At the revPBE0+SOC level, a P$_\text{N}$ center (site 4 of 4) in Ta$_{7}$NbN$_{8}$ in C2 (1 in 24) (remark: doubtful) shows a theoretical largest eigenvalue gap in the neighborhood of the Fermi level of 0.361 eV and a theoretical highest occupied to lowest unoccupied eigenvalue gap of 0.361 eV.
According to r2SCAN+rVV10, a (110) slab of Sc$_{5}$Ru$_{4}$Ga in P4/mmm (9.1 Å film) has a N(E) within ~0.2 eV of E$_{F}$ of 0.749 states/eV per atom.
According to DFT (r2SCAN), an Ir$_\text{In}$ (q = 0) center in IrInO$_{4}$ in I4$_{1}$md (24-atom cell) has an average outward displacement of the defect's nearest neighbors of -0.124 Å and a maximum host-atom displacement of 0.153 Å.
At the DFT-PBEsol level, Te substituting for Sb in In5NAs3Sb in R3m (1 in 4) shows a N(E) within ~0.4 eV of E$_{F}$ of 0.102 states/eV per atom.
According to hybrid DFT (HSE06), a (001) slab of perovskite ScVO$_{3}$ (5.0 Å film) (remark: doubtful: the result may have an error that comes from the set-up or the analysis) has a max. atomic spin moment m$_{s}$ of 1.532 μB.
According to rVV10, a sheet of ScSiSe$_{3}$ in R-3 (1 layer) has an ionization potential (IP) of 6.24 eV.
At the HISS level, an Ag$_\text{Pd}$ center in Sc$_{4}$Ru$_{3}$Pd in P4/mmm (1 in 4) shows a N(E) within ~0.4 eV of E$_{F}$ of 0.377 states/eV per atom.
At the MACE-MPA-0 (machine-learned potential) level, the (001) surface of Sc2NO in C2/c (4.4 Å film) shows a γ$_{surf}$ of 1.00 J m⁻².